Simulation summary

pristine Cu(111), band of the rock of CH3 bonded to N (the highest in wavenumber of 3 such; one mode per cell) at the reacting site after the step SiMe3(NMe2) → SiMe3* + NMe2*, 0.9 nm² supercell
functional: DFT-PBEsol
remark: not checked against measurements; the product may have lower forms
infrared intensity (per cell, field normal to the surface): 1.4 km/mol

Si(111), with one CH3 on each top Si atom, band of the rock of CH3 bonded to Si (18 modes per cell), 1.2 nm² cell
functional: r2SCAN+rVV10
remark: not checked against measurements
infrared intensity (per cell, field normal to the surface): 0.0 km/mol

α-cristobalite SiO2(101) surface with 4.9 single silanol groups per nm², band of the torsion of OH bonded to Hf (one mode per cell) at the reacting site before the step O-Hf(C5H5)(NMe2)(OH)* + H2O → O-Hf(C5H5)(OH)2* + HNMe2 (earlier: HfCp(NMe2)3 binds at O-H and loses NMe2 as HNMe2, then H2O replaces the grafted group's NMe2 with OH, releasing HNMe2), 1.6 nm² supercell
functional: DFT-PBEsol
remark: not checked against measurements; less sure, as it couples to atoms that were held; rough, from few k-points
infrared intensity (per cell, summed over both in-plane directions): 83 km/mol

β-Si3N4(0001) with 6.0 NH2 and 6.0 NH per nm², band of the N-H stretch of weakly hydrogen-bonded NH2 bonded to Hf and Si (the lower in wavenumber of 2 such; one mode per cell) at the reacting site after the step N-H* + HfI4 → N-HfI3* + HI, 1.5 nm² cell
functional: r2SCAN+rVV10
remark: not checked against measurements; the product may have lower forms
infrared intensity (per cell, field normal to the surface): 40 km/mol

pristine α-Al2O3(0001), band of the symmetric C-H stretch of CH3 bonded to Si (2 modes per cell) at the reacting site after the step SiMe2(NMe2)2 → SiMe2(NMe2)* + NMe2*, 1.4 nm² supercell
functional: DFT-PBEsol
remark: not checked against measurements; other bonds also changed, which the equation doesn't show; the product may have lower forms
infrared intensity (per cell, field normal to the surface): 12 km/mol

bare Mo(110), band of the rock of CH3 bonded to C (mixed with the skeletal bend at CH bonded to two C and N; skeletal bend at N bonded to two C and two Mo; the 6th highest in wavenumber of 8 such; one mode per cell) at the reacting site after the step SiH3(NiPr2) → SiH3* + NiPr2*, 1.1 nm² cell
functional: rev-vdW-DF2
remark: not checked against measurements; the product may have lower forms
infrared intensity (per cell, field normal to the surface): 0.0 km/mol

a-InGaZnO4 (6.9 OH/nm²), band of the antisymmetric deformation of CH3 bonded to Si (4 modes per cell) at the reacting site before the step O-H* + O-SiMe2(NMe2)* → (O)2SiMe2* + HNMe2 (earlier: SiMe2(NMe2)2 binds at O-H and loses NMe2 as HNMe2), 1.2 nm² supercell
functional: rev-vdW-DF2
remark: not checked against measurements; one small patch, and a learned potential made the glass
infrared intensity (per cell, field normal to the surface): 0.6 km/mol

OH-covered monoclinic HfO2(-111) (2.3 terminal OH nm⁻², 2.3 bridging OH nm⁻²), band of the skeletal bend at C bonded to two C and N (mixed with the skeletal bend at CH bonded to two C; the 2nd highest in wavenumber of 3 such; one mode per cell) at the reacting site after the step OH* + aniline → NHPh* + H2O, 1.3 nm² supercell
functional: DFT-PBEsol
remark: not checked against measurements; the product may have lower forms
infrared intensity (per cell, field normal to the surface): 14 km/mol

pristine Co(0001), band of the C-H stretch of CH bonded to two C and Co (2 modes per cell) at the reacting site after the step aniline → NHPh* + H* (aniline dissociates at a bond to H), 0.8 nm² supercell
functional: DFT-PBEsol
remark: not checked against measurements; the product may have lower forms
infrared intensity (per cell, field normal to the surface): 0.5 km/mol

clean Ge(100)-p(2×2) with buckled dimers, band of the Ge-N stretch of N bonded to two C and Ge (the higher in wavenumber of 2 such; one mode per cell) at the reacting site after the step Hf(NEtMe)4 → Hf(NEtMe)3* + NEtMe*, 1.3 nm² supercell
functional: DFT-PBEsol
remark: not checked against measurements; another conformer than in r2SCAN+rVV10; the product may have lower forms
infrared intensity (per cell, field normal to the surface): 4.8 km/mol

hydroxylated (001)-oriented monoclinic ZrO2 surface with 7.5 × 10¹⁴ bridging OH/cm², band of the Mo-O stretch of O bonded to Mo (one mode per cell) at the reacting site after the step O-H* + MoO2Cl2 → O-MoO2Cl* + HCl, 1.1 nm² supercell
functional: DFT-PBEsol
remark: not checked against measurements; the product may have lower forms; rough, from few k-points
infrared intensity (per cell, summed over both in-plane directions): 54 km/mol

pristine Ir(111), band of the Ir-H stretch of IrH bonded to 9 Ir (one mode per cell) at the reacting site after the step OH* → O* + H* (earlier: OH is adsorbed alone), 1.0 nm² supercell
functional: DFT-PBEsol
remark: not checked against measurements; the product may have lower forms
infrared intensity (per cell, field normal to the surface): 0.0 km/mol

pristine Ru(0001), band of the in-plane vibration of H bonded to three Ru (the higher in wavenumber of 2 such; one mode per cell) at the reacting site after the step SiHMe3 → SiMe3* + H*, 1.0 nm² supercell
functional: r2SCAN+rVV10
remark: not checked against measurements; the product may have lower forms
infrared intensity (per cell, field normal to the surface): 3.5 km/mol

bare InP(110), band of the Mo-Cl stretch of Cl bonded to Mo (one mode per cell) at the reacting site after the step MoO2Cl2 → MoO2Cl* + Cl*, 1.5 nm² cell
functional: DFT-PBEsol
remark: not checked against measurements; the product may have lower forms
infrared intensity (per cell, field normal to the surface): 41 km/mol